Computed values

At the optB88-vdW//rev-vdW-DF2 level, the reaction Ru(tmm)(CO)3* → Ru(CO)3* + tmm* on Ru(0001) precovered with 7.5 H per nm² (1.59 nm² cell, tmm: trimethylenemethane) (remark: the same calculation in rev-vdW-DF2 missed its lab check on clean surfaces' barriers; DFT didn't follow the whole path; the clean surface's value is doubtful) shows a transition-state energy relative to that on the clean surface, both referenced to the gas phase of 0.24 eV.